reactant complex of the gas-phase reaction Si(CH3)3(NHSi(CH3)3) + B(OH)(OSiH3)2 → Si(CH3)3(OB(OSiH3)2) + Si(CH3)3(NH2), singlet; second reactant: a molecular model of boron's hydroxyl; surface modeled: silica | ωB97M-V//ωB97X-D3(BJ) (remark: not checked against measurements) | enthalpy change from the free reactants at 298 K -35.2 kJ/mol
reactant-side complex (gas-phase addition, MoOCl3 + BH3 → MoH(BH2O)Cl3), doublet spin state | PW6B95-D3(BJ)//ωB97X-D3(BJ) (remark: not checked against measurements) | enthalpy change from the free reactants at 298 K -104.1 kJ/mol
reactant complex of the gas-phase reaction HCl + Si(NH2)3 → H + SiCl(NH2)3, doublet; second reactant: a molecular model of a K centre, which is a threefold Si with an unpaired electron; surface modeled: silicon nitride | r2SCAN-D4//ωB97X-D3(BJ) (remark: not checked against measurements) | enthalpy change from the free reactants at 298 K -38.4 kJ/mol
intermediate in the gas-phase formation of MoHI(CO)5 from Mo(CO)5 and HI via oxidative addition, singlet state, after bond formation but before bond cleavage | r2SCAN-D4//ωB97X-D3(BJ) (remark: not checked against measurements) | enthalpy change from the free reactants at 298 K -65.0 kJ/mol
the reactant complex of the gas-phase abstraction SnCl2 + H → SnCl + HCl, doublet | ωB97M-V//ωB97X-D3(BJ) (remark: not checked against measurements) | enthalpy change from the free reactants at 298 K -105.7 kJ/mol
exit-channel complex of the gas-phase NbF5 + H → NbF4 + HF abstraction, doublet spin state | ωB97M-V//ωB97X-D3(BJ) (remark: not checked against measurements) | enthalpy change from the free reactants at 298 K -91.9 kJ/mol
reactant-side complex (gas-phase addition, MoOCl4 + NH3 → Mo(NH2)(OH)Cl4), singlet state | r2SCAN-D4//ωB97X-D3(BJ) (remark: not checked against measurements) | enthalpy change from the free reactants at 298 K -58.5 kJ/mol
intermediate species in the vapor-phase ligand exchange of CuCl with Al(C2H5)3 producing Cu(C2H5) and Al(C2H5)2Cl, singlet state, after bond formation but before bond cleavage | PBE0-D3(BJ)//ωB97X-D3(BJ) (remark: not checked against measurements) | enthalpy change from the free reactants at 298 K -162.0 kJ/mol
reactant complex of the gas-phase reaction Si(CH3)3(NHSi(CH3)3) + Si(O)(OSiH3)2 → Si(CH3)3(NHSi(OSiH3)2(OSi(CH3)3)), singlet; second reactant: a molecular model of a silanone, which is an Si=O; surface modeled: silica | PW6B95-D3(BJ)//ωB97X-D3(BJ) (remark: not checked against measurements) | enthalpy change from the free reactants at 298 K -152.4 kJ/mol
reactant complex of the gas-phase reaction HfCp2Cl2 + B(OH)(OSiH3)2 → Hf(OB(OSiH3)2)Cp2Cl + HCl, singlet; second reactant: a molecular model of boron's hydroxyl; surface modeled: silica | PBE0-D3(BJ)//ωB97X-D3(BJ) (remark: not checked against measurements) | enthalpy change from the free reactants at 298 K -31.6 kJ/mol
gas-phase MoCl4 + AlI3 ligand-exchange product complex before dissociation into MoCl3I and AlClI2, triplet state | PW6B95-D3(BJ)//ωB97X-D3(BJ) (remark: not checked against measurements) | enthalpy change from the free reactants at 298 K -100.7 kJ/mol
product complex of the gas-phase reaction Ru(C2H5)Cp(CO)2 + Si(O)(OSiH3)3 → Ru(CH3CH)Cp(CO)2 + Si(OH)(OSiH3)3, doublet; second reactant: a molecular model of a non-bridging oxygen, which is an Si-O radical; surface modeled: silica | PBE0-D3(BJ)//ωB97X-D3(BJ) (remark: not checked against measurements) | enthalpy change from the free reactants at 298 K -157.3 kJ/mol
initial complex formed by RhCl(CO)2 and SiH4 en route to Rh(SiH3)(CO)2 and HCl via gas-phase silylation, singlet state | r2SCAN-D4//ωB97X-D3(BJ) (remark: not checked against measurements) | enthalpy change from the free reactants at 298 K -75.6 kJ/mol
reactant-side complex (gas-phase ligand exchange, CuI + Si2H6 → CuH + SiH3SiH2I), singlet state | PBE0-D3(BJ)//ωB97X-D3(BJ) (remark: not checked against measurements) | enthalpy change from the free reactants at 298 K -99.9 kJ/mol
exit-channel complex of the gas-phase MoOF4 + Si(NH2)3 → MoF4 + Si(O)(NH2)3 reaction, doublet; second reactant: a molecular model of a K centre, which is a threefold Si with an unpaired electron; surface modeled: silicon nitride | PBE0-D3(BJ)//ωB97X-D3(BJ) (remark: not checked against measurements) | enthalpy change from the free reactants at 298 K -324.0 kJ/mol
the reactant complex of the gas-phase reaction Al(CH3)3 + Si(OCH3)(OSiH3)3 → Al(OSi(OSiH3)3)(CH3)2 + C2H6, singlet; second reactant: a molecular model of a methoxy group; surface modeled: silica | ωB97M-V//ωB97X-D3(BJ) (remark: not checked against measurements) | enthalpy change from the free reactants at 298 K -79.2 kJ/mol
reactant-side complex (gas-phase ligand exchange, ScCl3 + SiH(CH3)3 → ScHCl2 + SiCl(CH3)3), singlet state | PBE0-D3(BJ)//ωB97X-D3(BJ) (remark: not checked against measurements) | enthalpy change from the free reactants at 298 K -77.0 kJ/mol
HfI4···Si(OH)(NH2)3 reactant complex leading to Hf(OSi(NH2)3)I3 and HI in the gas phase, singlet; second reactant: a molecular model of a silanol on nitride; surface modeled: silicon nitride | PBE0-D3(BJ)//ωB97X-D3(BJ) (remark: not checked against measurements) | enthalpy change from the free reactants at 298 K -133.4 kJ/mol
reactant complex of the gas-phase protolysis Ir(C2H4)2Cp + HI → Ir(C2H4)2I + CpH, singlet state | PBE0-D3(BJ)//ωB97X-D3(BJ) (remark: not checked against measurements) | enthalpy change from the free reactants at 298 K -32.7 kJ/mol
pre-reaction complex for MoO2Br2 + Si(NH2)4 → MoO(NHSi(NH2)3)(OH)Br2 in the gas phase, singlet; second reactant: a molecular model of an amino group; surface modeled: silicon nitride | PBE0-D3(BJ)//ωB97X-D3(BJ) (remark: not checked against measurements) | enthalpy change from the free reactants at 298 K -104.4 kJ/mol
exit-channel complex of the gas-phase Al(CH3)3 + Si(NH2)(OSiH3)3 → Al(CH3)2(NH2) + Si(CH3)(OSiH3)3 reaction, singlet; second reactant: a molecular model of an amino group on oxide; surface modeled: silicon oxynitride | ωB97M-V//ωB97X-D3(BJ) (remark: not checked against measurements) | enthalpy change from the free reactants at 298 K -123.2 kJ/mol
gas-phase Zn(C2H5)2 + BH3 ligand-exchange product complex before dissociation into ZnH(C2H5) and BH2CH2CH3, singlet state | PW6B95-D3(BJ)//ωB97X-D3(BJ) (remark: not checked against measurements) | enthalpy change from the free reactants at 298 K -159.6 kJ/mol
product complex of the gas-phase silylation Ru(CH3)Cp(CO)2 + SiH4 → Ru(SiH3)(CH3)(CO)2 + CpH, singlet state | PBE0-D3(BJ)//ωB97X-D3(BJ) (remark: not checked against measurements) | enthalpy change from the free reactants at 298 K 34.9 kJ/mol
gas-phase B(CH3)3 + AlCl3 ligand-exchange product complex before dissociation into BCl(CH3)2 and Al(CH3)Cl2, singlet state | PW6B95-D3(BJ)//ωB97X-D3(BJ) (remark: not checked against measurements) | enthalpy change from the free reactants at 298 K -4.2 kJ/mol